DFT results

compound, system, theory, remark, result
pristine am-InGaZnO4 surface, surface O atom (bonded to Zn and 2 Ga; 0.9 Å below the surface's top heavy atom), HSE06 ΔSCF on r2SCAN+rVV10 geometries, "its lab check passed, but had no case like this; one small patch, and a learned potential made the glass", "O 1s binding energy (referenced to the vacuum level, calibrated to one measured line) 537.16 eV; ΔBE(O 1s) vs. the substrate peak 1.12 eV"
pristine (100) surface of TiN, "reaction [C2H5O]* + MoF6 → F* + [C2H5O]MoF5 at a full inhibitor layer of ethanol (bound by EtOH → C2H5O* + ½ H2; 6.7 per nm²), supercell area 1.78 nm², p_gas = 10 Pa", transition-state theory on optB88-vdW//r2SCAN+rVV10, "not checked against measurements; each molecule is taken to wait as the bound ion; from a constrained structure, not a true saddle; its electronic state is in doubt; other bonds change too; the adsorbed precursor is ionized, so this holds only at about one per cell; with estimated vibrations", "common logarithm of the net per-site reaction rate in s⁻¹ at 250 °C, competition from other reactions ignored -3.5; common logarithm of the net per-site reaction rate in s⁻¹ at 400 °C, competition from other reactions ignored -1.3; common logarithm of the net per-site reaction rate in s⁻¹ at 550 °C, competition from other reactions ignored -1.1"